First-principles data

gaseous TiCp(OMe), name: (cyclopentadienyl)(methoxo)titanium / ωB97X-D3(BJ) / zero-point energy: 3.418 eV
gaseous Zr(CH2SiMe3)Cl3, name: trichloro(trimethylsilylmethyl)zirconium / ωB97X-D3(BJ) / zero-point energy: 3.844 eV
gaseous TiFCl⁻, doublet, anion of: chlorofluorotitanium / ωB97X-D3(BJ) (remark: a ground state's spin is unsure) / zero-point energy: 0.061 eV
gaseous HfCl4(NCMe), name: (acetonitrile)tetrachlorohafnium / ωB97X-D3(BJ) / zero-point energy: 1.421 eV
gaseous S(OH)2, name: dihydroxosulfur / ωB97X-D3(BJ) / zero-point energy: 0.812 eV / min. harmonic vib. freq.: 359 cm⁻¹ / maximum harmonic vibrational wavenumber: 3814 cm⁻¹
gaseous 4-NCC6H4NH2, name: 4-aminobenzonitrile / ωB97X-D3(BJ) / zero-point energy: 3.185 eV
gaseous Ti(NH2)4, name: tetraamidotitanium / ωB97X-D3(BJ) / zero-point energy: 2.694 eV
gaseous MoOCl(OH)⁻, doublet, anion of: chloro(hydroxo)oxomolybdenum / ωB97X-D3(BJ) / zero-point energy: 0.443 eV / min. harmonic vib. freq.: 124 cm⁻¹ / maximum harmonic vibrational wavenumber: 3840 cm⁻¹